With PBE0-D3(BJ) on r²SCAN+rVV10 geometries, we obtain for the reaction Si-H + CH3OH → Si-OCH3 + H2 of one molecule with one Si-H bond in hydrogenated amorphous silicon carbonitride (SiCN:H) with 39% H (modelled as Si36N22C28H54) (at one 1.5 Å bond picked as typical, with the attacked Si bonded to 1 H, 1 N and 2 C, and the leaving H to 1 Si) (remark: the glass is a bond-switching model) a calculated gap of the cell at Γ (before the molecule comes) of 5.49 eV, a calculated gap of the cell at Γ (with the molecule beside it, before it reacts) of 5.57 eV, a calculated gap of the cell at Γ (at the transition state) of 5.50 eV and a calculated gap of the cell at Γ (in the product) of 5.52 eV. With ωB97M-V//ωB97X-D3(BJ), we obtain for the gas-phase dissociative electron attachment e⁻ + MoMeCl3 → MoMeCl2⁻ + Cl (remark: not checked against measurements) a thermochemical threshold energy at 0 K of 1.58 eV. With RPBE//rev-vdW-DF2, we obtain for the reaction WF6(g) + 10 SiH3Cl(g) → WSi2(s) + 5 SiCl2(g) + 3 SiF2(g) + 15 H2(g) (remark: this method missed its lab check, putting depositions too far uphill) an electronic reaction energy of 5.31 eV, a reaction free energy with each gas at 1 bar (200 °C) of -2.74 eV, a reaction free energy with each gas at 1 bar (300 °C) of -4.24 eV and a reaction free energy with each gas at 1 bar (400 °C) of -5.74 eV. With HSE06 ΔSCF on r²SCAN+rVV10 geometries, we obtain for a Hf atom (in C3H12HfN3; bonded to 3 N, and to 2 N of the surface) of the adsorbed product of the step N-Hf(NH2)(NEtMe)2* + NH3 → N-Hf(NH2)2(NEtMe)* + HNEtMe (earlier: Hf(NEtMe)4 binds at N-H and loses NEtMe as HNEtMe, then NH3 replaces the grafted group's NEtMe with NH2, releasing HNEtMe) on (0001) face of beta-Si$_{3}$N$_{4}$ bearing 6.0 NH$_{2}$ and 6.0 NH species per square nanometre (coverage = 0.67/nm2) (remark: its lab check passed, but had no case like this; its calibration, in a metal, may not carry over; the product may have lower forms; less sure for a transition metal in a compound) a core-level Hf 4f7/2 binding energy (from the vacuum level of the adsorbate-free surface, calibrated to one measured line) of 19.34 eV. With r²SCAN-D4/SMD//B3LYP-D4, we obtain for the oxidative attack of H$_{2}$O$_{2}$ on the Ge–Si bond of the Ge(SiH$_{3}$)(OH)$_{2}$–SiH$_{3}$ cluster model of SiGe in water (extra explicit H2O: 2, etchant: 1 mol/L, reaction type: multistep oxidation) (remark: this method missed its lab check; the change with temperature is unreliable; ωB97M-V's barriers for Ge and SiGe are far above those from measured etch rates) a log10 of the Eyring rate per bond in s⁻¹ (80 °C, 1 mol/L of etchant) of 1.3. Calculations on the MoOCl$_{3}$/Mo(321) adsorption system with optB88-vdW//rev-vdW-DF2 (remark: the same calculation in rev-vdW-DF2 missed its lab check; some starts fell apart, so it may be short-lived) yield an adsorption energy (negative if bound) of -6.35 eV and a formation energy (against Mo(s), HCl(g), H2O(g) and H2(g)) of -7.11 eV. Calculations on a tin–hydrogen defect pair (Sn$_\text{Si}$–H$_\text{i}$) in c-elemental silicon (charge -1, C3v symmetry, local vibrational mode: the highest of 2, mainly a stretch of Si-H) with DFT-r2SCAN yield a share of the mode's kinetic energy (on the defect's H) of 0.98 and an angle of the motion from a ⟨111⟩ direction (for the defect's H) of 0 degrees. When Ge (Fd-3m) is measured, the defect level above the valence band is 0.041 eV (for Cu, acceptor). With DFT-HSE06, we obtain for a substitutional copper dopant (CuGe) in germanium-I (lowest-energy configuration for each charge state) (remark: the spin is unsure) a transition level above valence band (0/-1) of 0.14 eV, a pressure coefficient of the transition level's height above the valence band (0/-1) of -7 meV/GPa and a pressure coefficient of the transition level's depth below the conduction band (0/-1) of 58 meV/GPa. With r²SCAN + transition-state theory with r²SCAN vibrations, we obtain for titanium monosilicide (TiSi) (Pnma) (exactly stoichiometric) (remark: this method missed its lab check on diffusion in compounds; leaves out a mechanism that could be faster; a lower path may exist) a Arrhenius activation energy at 300 °C of the net-transport (not tracer) diffusivity of Ti (along b) of 5.14 eV, a log10 of the net-transport (not tracer) diffusivity of Ti in cm²/s at 100 °C (along b) of -69.3, a log10 of the net-transport (not tracer) diffusivity of Ti in cm²/s at 300 °C (along b) of -45.1, a log10 of the net-transport (not tracer) diffusivity of Ti in cm²/s at 400 °C (along b) of -38.4, a prefactor of the net-transport (not tracer) diffusivity of Ti (along b) of 1 cm²/s and an activation volume of the net-transport (not tracer) diffusivity of Ti (along b) of 1.42 atomic volumes. With PBEsol ΔSCF on r²SCAN+rVV10 geometries, we obtain for a C atom (bonded to 3 H and Ga, and to Al of the surface) of intact adsorbed GaMe3 on bare α-Al$_{2}$O$_{3}$ (0001) substrate (coverage = 0.73/nm2) (remark: its lab check passed, but had no case like this; at best metastable, as a reacted form is lower) a core-level C 1s binding energy (from the vacuum level of the adsorbate-free surface, calibrated to one measured line) of 289.67 eV. Calculations on one impact of a neutral 50 eV Ar atom on monolayer of MoS2 (incident along the normal, aimed at a point 0.1 Å from the highest atom, which is S, on a line that passes 0.10 Å from S at the top and 1.73 Å from Mo 1.6 Å below the top, slab at 0 K, at the moment of the greatest force on the projectile) with r²SCAN molecular dynamics (remark: one trajectory, not a mean) yield a force on the projectile of 74.3 eV/Å, a distance from the projectile to the nearest S atom of 1.35 Å, a depth of the projectile (below the host's highest atom, negative above it) of -1.09 Å and a kinetic energy of the projectile of 14.97 eV. Calculations on the reaction Ta(CH3)Cl2* → TaCl2* + CH3* on Si-terminated TaSi2(10-12) with harmonic transition-state theory on r²SCAN+rVV10//rev-vdW-DF2 (remark: the same calculation in rev-vdW-DF2 missed its lab check on barriers) yield a log10 of the backward rate constant in s⁻¹ (300 °C, per site at unit coverages) of 2.9.